Calculated properties

At the RPBE//rev-vdW-DF2 level, Ni(CO)4* → Ni(CO)3* + CO* on the Al/Ni-terminated NiAl(110) surface with 12.8 preadsorbed Al atoms/nm² (A = 0.94 nm²) (remark: the saddle has no imaginary mode on a rigid slab; the surface itself rearranges; the clean surface was searched harder than the layer; the clean surface's value is doubtful) shows a ΔΔE_TS (covered − clean, each vs. gas phase) of 2.07 eV.